Compound, Space group, Case, Theory, Remark, CBM effective mass [mₑ]
orthorhombic ZrO2, "Pbcn, #60", -, HISS, -, 1.31
orthorhombic AgHg2AlS4, "Ama2, #40", -, r2SCAN+D3(BJ), -, 0.14
cubic LaCrF6, "Fm-3m, #225", -, PBEsol+U, doubtful, 1.87
monoclinic MgV2O2F8, "C2/m, #12", "2D sheet, 2 ML", rVV10, doubtful, 7.49